Computed values

Within DFT-r2SCAN, Pt2Au3Ag2 [C2/m] is found to have an electronic density of states near the Fermi level (within about 0.2 eV) of 0.388 states/eV per atom.

Within DFT (LDA), the (100) surface of YAu4 [C2/m] (10.0 Å film) is found to have an electronic density of states near the Fermi level (within about 0.2 eV) of 0.385 states/eV per atom.

Within DFT (LDA), the (110) surface of Cu4As [I4/m] (8.2 Å film) is found to have an electronic density of states near the Fermi level (within about 0.2 eV) of 0.351 states/eV per atom.

The (010) facet of Ca3In3Sn2 [Cmcm] (t_film = 11.6 Å) was studied in DFT-HSE06, where its electronic density of states near the Fermi level (within about 0.2 eV) equals 0.340 states/eV per atom.

Within DFT-PBEsol, the (100) facet of RuRh2Pt [I-4m2] (t_film = 9.5 Å) (remark: doubtful) is found to have an electronic density of states near the Fermi level (within about 0.2 eV) of 1.465 states/eV per atom.

Within DFT-r2SCAN, the (110) facet of Ga-III [I4/mmm] (t_film = 9.9 Å) is found to have an electronic density of states near the Fermi level (within about 0.2 eV) of 0.423 states/eV per atom.

The (010) facet of Nb5Cr [Cmmm] (t_film = 13.4 Å) was studied in DFT-r2SCAN, where its electronic density of states near the Fermi level (within about 0.2 eV) equals 1.146 states/eV per atom.

The (10-10) facet of Be2Ru [P63/mmc] (t_film = 7.5 Å) was studied in DFT-r2SCAN, where its electronic density of states near the Fermi level (within about 0.2 eV) equals 0.671 states/eV per atom.

Within r2SCAN+SOC, the (0001) facet of HfGe2 [P6222] (t_film = 21.0 Å) is found to have an electronic density of states near the Fermi level (within about 0.2 eV) of 0.424 states/eV per atom.

Within DFT-HSE06, the (110) surface of Sc2PdAg [Fm-3m] (7.0 Å film) is found to have an electronic density of states near the Fermi level (within about 0.2 eV) of 0.608 states/eV per atom.

The (10-11) surface of MgPd3Au3 [P63/m] (7.6 Å film) was studied in DFT-r2SCAN, where its electronic density of states near the Fermi level (within about 0.2 eV) equals 0.313 states/eV per atom.

Within DFT-r2SCAN, the (101) facet of TaNb4Ge3 [I4/mcm] (t_film = 9.1 Å) is found to have an electronic density of states near the Fermi level (within about 0.2 eV) of 0.552 states/eV per atom.